Computed values

Calculations on the 24 Ga atoms in amorphous InGaZnO4 (cooled at 270 K/ps) (defect-free, quenched sample 2) with r2SCAN (remark: not checked against measurements; a learned potential made the glass) yield a mean initial-state Ga 1s binding-energy shift (of the 21 bonded to 4 O, relative to the mean of all) of 0.00 eV and a mean initial-state Ga 1s binding-energy shift (of the 3 bonded to 5 O, relative to the mean of all) of 0.02 eV.
Calculations on the 72 Ga atoms in a-Ga₂O₃ (defect-free, quenched sample 3) with r2SCAN (remark: not checked against measurements; a learned potential made the glass) yield a mean initial-state Ga 1s binding-energy shift (of the 29 bonded to 4 O, relative to the mean of all) of 0.05 eV, a mean initial-state Ga 1s binding-energy shift (of the 40 bonded to 5 O, relative to the mean of all) of -0.03 eV and a mean initial-state Ga 1s binding-energy shift (of the 3 bonded to 6 O, relative to the mean of all) of -0.15 eV.